Calculated properties

* molybdenum substituting for Si at the coincidence-matched interface of Si-terminated CoSi2(111) and two sheets of graphene, lowest-energy site, 1.10 nm² per solute atom, 3:7 surface-cell supercell match, 10.9° in-plane twist, strain of 0.1% and 0.1% applied to graphene: r2SCAN+rVV10 (remark: an idealized interface, with no sites tried inside the graphene) nearest Co neighbour distance from the Mo solute 2.31 Å, nearest Si neighbour distance from the Mo solute 2.67 Å, Mo solute charge from Bader analysis 0.81 e, V_Vor(Mo solute) 13.9 Å³
* low quartz (SiO2), H interstitial next to Al substituting for Si, charge-state-specific ground-state geometry: hybrid DFT (HSE06) (remark: not checked against measurements) minimum principal component of the elastic dipole tensor for q = 0 (positive = expansive) 0.9 eV, P_2 (q = 0), elastic dipole tensor eigenvalue with P_1 ≤ P_2 ≤ P_3 (positive for expansion) 2.2 eV, highest principal component of the elastic dipole tensor, P_max (charge state 0, positive for expansion of the host) 4.2 eV
* bare C54-TiSi2(001), surface Ti atom (bonded to 8 Si, and to Cl of the adsorbate; 0.1 Å above the adsorbate-free surface's top heavy atom; one of 3 alike) beside reacted InCl3 (split into In (on Si) and 3 × Cl (on Ti)), coverage 0.64 per nm²: r2SCAN ΔSCF on r2SCAN+rVV10 geometries (remark: its lab check passed, but had no case like this; the thin slab distorts; the surface is metastable, as it has a lower form; its calibration, in a metal, may not carry over; other products may be lower) Ti 2p3/2 core-level binding energy relative to E_F (calibrated against one experimental peak) 454.24 eV
* pristine (111) facet of Al, ordered monolayer of the sulfonic acid C8H18O3S (R-SO3H → RSO3* + ½ H2, R = octyl), packing density 4.84 molecules/nm², 1 per supercell: BEEF-vdW on rev-vdW-DF2 geometries (remark: this kind of calculation missed its lab check; such changes were mostly too negative; a thicker slab binds a little more weakly) overlayer-induced change in work function ΔW -1.87 eV